Calculated properties

## HoZrSb (I4/mmm), (001) surface
r2SCAN+rVV10 results
vacuum work function: 2.60 eV

## V2Fe3Ge (P63/mmc, #194)
r2SCAN results
average volume per atom: 12.9 Å^3/atom

## LiAg4In3 (P-1, #2)
r2SCAN results
shear modulus G: 27 GPa
modulus of elasticity in tension: 72 GPa

## IrZn15 (P-6m2)
r2SCAN results
average volume per atom: 13.9 Å^3/atom

## Cu2ZnGeTeS3 (Cm), (001) surface
r2SCAN+rVV10 results
surface formation energy: 0.58 J m⁻²

## Ni5(TeO3)4Cl2 (C2/c)
r2SCAN+U+rVV10 results
ΔEf: -1.18 eV/atom

## MnMo2S4 (20-1) (C2/m, #12)
r2SCAN+rVV10 results
E_vac − E_CBM (semilocal DFT): 4.33 eV
ionisation potential from a semi-local functional: 4.60 eV

## Cr3Ir7 (C2/m, #12)
r2SCAN results
ΔEf: -0.24 eV/atom